BeTiO3 (No. 26) was studied in r2SCAN, where its largest shear component of the piezoelectric tensor dij equals 6.7 pC/N and its maximum thickness-shear electromechanical coupling coefficient k² equals 1.6 %.
BaMg(CO3)2 (No. 166) was studied in a symmetry test for piezoelectricity, where its largest shear component of the piezoelectric tensor dij equals 0.0 pC/N.
Cs2PbCl2F2 (No. 139) was studied in a symmetry test for piezoelectricity, where its largest shear component of the piezoelectric tensor dij equals 0.0 pC/N.